Calculations on a neutral B atom on Ge's site in H-covered Ge(001)-2×1 (1.28 nm² cell) with RPBE//r2SCAN+rVV10 (remark: r2SCAN+rVV10 missed its lab check) yield a segregation energy from layer 9 to the surface layer, negative if favorable of -0.23 eV, an E_seg, 9th → 2nd layer (negative if favorable) of 0.03 eV, an energy change on moving the atom from the ninth to the third layer, between dimer rows of 0.29 eV, an E(layer 3, under a dimer row) − E(layer 9) of -0.06 eV, a segregation energy from the ninth to the fourth atomic layer (between the dimer rows), negative if favourable of 0.21 eV and a segregation energy to the 4th atomic layer from the 9th, under a dimer row (negative = energetically favored) of -0.12 eV. With RPBE//r2SCAN+rVV10, we obtain for a neutral Ge atom on Si's site in clean Si(001)-2×1 at an in-plane strain of −3.0% (2.22 nm² cell) (remark: r2SCAN+rVV10 missed its lab check) a segregation energy from layer 9 to the surface layer, negative if favorable of -0.47 eV, an E_seg, 9th → 2nd layer (negative if favorable) of -0.04 eV, an energy change on moving the atom from the ninth to the third layer, between dimer rows of -0.05 eV, an E(layer 3, under a dimer row) − E(layer 9) of 0.01 eV, a segregation energy from the ninth to the fourth atomic layer (between the dimer rows), negative if favourable of -0.05 eV and a segregation energy to the 4th atomic layer from the 9th, under a dimer row (negative = energetically favored) of 0.02 eV. With r2SCAN+rVV10, we obtain for a neutral Si atom on Ga's site in clean c(4×4)α-reconstructed GaAs(001) surface (1.28 nm² cell) (remark: this method missed its lab check; the reference has a trapped carrier, so it depends on that one's depth) a segregation energy from layer 9 to the surface layer, negative if favorable of -0.42 eV, a segregation energy from the ninth atomic layer to the third atomic layer (negative if favourable) of -0.73 eV, a segregation energy from the ninth atomic layer to the fifth atomic layer (negative if favourable) of -0.33 eV and a segregation energy from the ninth atomic layer to the seventh atomic layer (negative if favourable) of -0.18 eV. With RPBE//r2SCAN+rVV10, we obtain for a neutral Ga atom on Si's site in Cl/Si(001)-(2×1) (2.36 nm² cell) (remark: r2SCAN+rVV10 missed its lab check) a segregation energy from layer 9 to the surface layer, negative if favorable of -0.19 eV, an E_seg, 9th → 2nd layer (negative if favorable) of -0.05 eV, an energy change on moving the atom from the ninth to the third layer, between dimer rows of -0.20 eV, an E(layer 3, under a dimer row) − E(layer 9) of 0.07 eV, a segregation energy from the ninth to the fourth atomic layer (between the dimer rows), negative if favourable of -0.11 eV and a segregation energy to the 4th atomic layer from the 9th, under a dimer row (negative = energetically favored) of 0.08 eV. Calculations on a neutral Ga atom on Ge's site in Cl-covered Ge(001)-2×1 (1.28 nm² cell) with r2SCAN+rVV10 (remark: this method missed its lab check) yield a segregation energy from layer 9 to the surface layer, negative if favorable of -0.21 eV, an E_seg, 9th → 2nd layer (negative if favorable) of 0.11 eV, an energy change on moving the atom from the ninth to the third layer, between dimer rows of -0.12 eV, an E(layer 3, under a dimer row) − E(layer 9) of 0.20 eV, a segregation energy from the ninth to the fourth atomic layer (between the dimer rows), negative if favourable of -0.06 eV and a segregation energy to the 4th atomic layer from the 9th, under a dimer row (negative = energetically favored) of 0.11 eV. Calculations on a neutral Bi atom on Si's site in Cl-covered Si(001)-2×1 (2.36 nm² cell) with rev-vdW-DF2//r2SCAN+rVV10 (remark: r2SCAN+rVV10 missed its lab check) yield a segregation energy from layer 9 to the surface layer, negative if favorable of -0.27 eV, an E_seg, 9th → 2nd layer (negative if favorable) of -0.26 eV, an energy change on moving the atom from the ninth to the third layer, between dimer rows of -0.15 eV, an E(layer 3, under a dimer row) − E(layer 9) of 0.01 eV, a segregation energy from the ninth to the fourth atomic layer (between the dimer rows), negative if favourable of -0.19 eV and a segregation energy to the 4th atomic layer from the 9th, under a dimer row (negative = energetically favored) of 0.11 eV. With HSE06-D3(BJ)//r2SCAN+rVV10, we obtain for a neutral Sn atom on Si's site in clean Si(001)-2×1, calculated in a cell of four dimers (1.18 nm² cell) (remark: r2SCAN+rVV10 missed its lab check) a segregation energy from layer 9 to the surface layer, negative if favorable of -0.91 eV, an E_seg, 9th → 2nd layer (negative if favorable) of -0.25 eV, an energy change on moving the atom from the ninth to the third layer, between dimer rows of -0.31 eV, an E(layer 3, under a dimer row) − E(layer 9) of 0.03 eV, a segregation energy from the ninth to the fourth atomic layer (between the dimer rows), negative if favourable of -0.23 eV and a segregation energy to the 4th atomic layer from the 9th, under a dimer row (negative = energetically favored) of 0.17 eV. With RPBE//r2SCAN+rVV10, we obtain for a neutral Te atom on Si's site in Cl/Si(001)-(2×1) (2.36 nm² cell) (remark: r2SCAN+rVV10 missed its lab check; includes a rearrangement of the surface) a segregation energy from layer 9 to the surface layer, negative if favorable of -0.95 eV and an E(layer 3, under a dimer row) − E(layer 9) of -0.10 eV. Calculations on a neutral As atom on Si's site in H-terminated Si(001)-(2×1) under −1.5% biaxial strain (2.29 nm² cell) with RPBE//r2SCAN+rVV10 (remark: r2SCAN+rVV10 missed its lab check) yield a segregation energy from layer 9 to the surface layer, negative if favorable of 0.41 eV, an E_seg, 9th → 2nd layer (negative if favorable) of 0.05 eV, an energy change on moving the atom from the ninth to the third layer, between dimer rows of 0.15 eV, an E(layer 3, under a dimer row) − E(layer 9) of 0.00 eV, a segregation energy from the ninth to the fourth atomic layer (between the dimer rows), negative if favourable of 0.08 eV and a segregation energy to the 4th atomic layer from the 9th, under a dimer row (negative = energetically favored) of 0.01 eV. With RPBE//r2SCAN+rVV10, we obtain for a neutral C atom on Ge's site in H/Ge(001)-(2×1) (1.28 nm² cell) (remark: r2SCAN+rVV10 missed its lab check) a segregation energy from layer 9 to the surface layer, negative if favorable of -1.28 eV, an E_seg, 9th → 2nd layer (negative if favorable) of -0.41 eV, an energy change on moving the atom from the ninth to the third layer, between dimer rows of 0.39 eV, an E(layer 3, under a dimer row) − E(layer 9) of -0.49 eV, a segregation energy from the ninth to the fourth atomic layer (between the dimer rows), negative if favourable of 0.29 eV and a segregation energy to the 4th atomic layer from the 9th, under a dimer row (negative = energetically favored) of -0.33 eV. With rev-vdW-DF2//r2SCAN+rVV10, we obtain for a neutral P atom on Si's site in Br/Si(001)-(2×1) (2.36 nm² cell) (remark: r2SCAN+rVV10 missed its lab check) a segregation energy from layer 9 to the surface layer, negative if favorable of 0.53 eV, an E_seg, 9th → 2nd layer (negative if favorable) of -0.05 eV, an energy change on moving the atom from the ninth to the third layer, between dimer rows of 0.20 eV, an E(layer 3, under a dimer row) − E(layer 9) of -0.10 eV, a segregation energy from the ninth to the fourth atomic layer (between the dimer rows), negative if favourable of 0.11 eV and a segregation energy to the 4th atomic layer from the 9th, under a dimer row (negative = energetically favored) of -0.10 eV. With HSE06-D3(BJ)//r2SCAN+rVV10, we obtain for a neutral In atom on Si's site in Cl/Si(001)-(2×1) (2.36 nm² cell) (remark: r2SCAN+rVV10 missed its lab check; its electronic state is in doubt) a segregation energy from layer 9 to the surface layer, negative if favorable of -0.48 eV, an E_seg, 9th → 2nd layer (negative if favorable) of -0.15 eV, an energy change on moving the atom from the ninth to the third layer, between dimer rows of -0.30 eV, an E(layer 3, under a dimer row) − E(layer 9) of 0.12 eV, a segregation energy from the ninth to the fourth atomic layer (between the dimer rows), negative if favourable of -0.21 eV and a segregation energy to the 4th atomic layer from the 9th, under a dimer row (negative = energetically favored) of 0.15 eV. With r2SCAN+rVV10, we obtain for a neutral Sb atom on Si's site in H-covered Si(001)-2×1, strained by −1.5% in its plane (2.29 nm² cell) (remark: this method missed its lab check; a state is metallic, and so sensitive to the k-mesh) a segregation energy from the ninth atomic layer to the top atomic layer (negative if favourable) of 0.34 eV, a segregation energy from the ninth atomic layer to the second atomic layer (negative if favourable) of -0.01 eV, a segregation energy from the ninth atomic layer to the third atomic layer (between the dimer rows) (negative if favourable) of -0.02 eV, a segregation energy from the ninth atomic layer to the third atomic layer (under a dimer row) (negative if favourable) of 0.10 eV, a segregation energy from the ninth atomic layer to the fourth atomic layer (between the dimer rows) (negative if favourable) of -0.07 eV and a segregation energy from the ninth atomic layer to the fourth atomic layer (under a dimer row) (negative if favourable) of 0.14 eV. With r2SCAN+rVV10, we obtain for a neutral P atom on Ge's site in Cl/Ge(001)-(2×1) (1.28 nm² cell) (remark: this method missed its lab check) a segregation energy from layer 9 to the surface layer, negative if favorable of 0.21 eV, an E_seg, 9th → 2nd layer (negative if favorable) of -0.25 eV, an energy change on moving the atom from the ninth to the third layer, between dimer rows of 0.08 eV, an E(layer 3, under a dimer row) − E(layer 9) of -0.23 eV, a segregation energy from the ninth to the fourth atomic layer (between the dimer rows), negative if favourable of 0.01 eV and a segregation energy to the 4th atomic layer from the 9th, under a dimer row (negative = energetically favored) of -0.17 eV. Calculations on a neutral Pb atom on Si's site in clean Si(001) 2×1 (2.36 nm² cell) with rev-vdW-DF2//r2SCAN+rVV10 (remark: r2SCAN+rVV10 missed its lab check) yield a segregation energy from layer 9 to the surface layer, negative if favorable of -1.83 eV, an E_seg, 9th → 2nd layer (negative if favorable) of -0.59 eV, an energy change on moving the atom from the ninth to the third layer, between dimer rows of -0.43 eV, an E(layer 3, under a dimer row) − E(layer 9) of -0.28 eV, a segregation energy from the ninth to the fourth atomic layer (between the dimer rows), negative if favourable of -0.32 eV and a segregation energy to the 4th atomic layer from the 9th, under a dimer row (negative = energetically favored) of 0.05 eV. Calculations on a neutral Sn atom on Ge's site in clean Ge(001)-2×1 (1.28 nm² cell) with RPBE//r2SCAN+rVV10 (remark: r2SCAN+rVV10 missed its lab check) yield a segregation energy from layer 9 to the surface layer, negative if favorable of -0.51 eV, an E_seg, 9th → 2nd layer (negative if favorable) of -0.21 eV, an energy change on moving the atom from the ninth to the third layer, between dimer rows of -0.20 eV, a segregation energy from the ninth to the fourth atomic layer (between the dimer rows), negative if favourable of -0.12 eV, a segregation energy to the 4th atomic layer from the 9th, under a dimer row (negative = energetically favored) of 0.02 eV and a segregation energy from layer 9 to layer 6, negative if favorable of -0.03 eV. With rev-vdW-DF2//r2SCAN+rVV10, we obtain for a neutral N atom on Si's site in Cl/Si(001)-(2×1) (2.36 nm² cell) (remark: r2SCAN+rVV10 missed its lab check; includes a rearrangement of the surface; the dopant has lost some of that site's bonds) a segregation energy from layer 9 to the surface layer, negative if favorable of -0.75 eV and an E_seg, 9th → 2nd layer (negative if favorable) of -0.74 eV.